DFT results

cyclo[CCHCHCHCH] adsorbed on Al-terminated Al3Ta(110)
functional: rev-vdW-DF2
d_min(C–Al), adsorbate C to surface Al: 1.99 Å
maximum C–C bond distance in the adsorbate: 1.48 Å
d_C–H of the adsorbed species: 1.09 Å

CH2C(CH2)N adsorbed on Al-terminated θ-CuAl2(001)
functional: rev-vdW-DF2
remark: the surface itself rearranges
d_min(C–Al), adsorbate C to surface Al: 2.05 Å
d_min(N–Al), adsorbate N to surface Al: 1.88 Å
longest C-H bond length in the adsorbate: 1.10 Å
maximum C–C bond distance in the adsorbate: 1.47 Å
d_C–N of the adsorbed species: 1.34 Å